Computed values

2H-aluminium nitride, +3% strain along the [11-20] axis, no transverse cell relaxation / GW (G0W0 from PBE) / theoretical band gap: 5.42 eV; vs experiment: unstrained AlN (2H, P63mc): band gap = 6.2 eV (direct)
ordered Si1.5Ge0.5C [No. 8] / PET-MAD-S 1.6 (machine-learned potential) (remark: without LO-TO splitting) / highest zone-center phonon frequency: 794 cm-1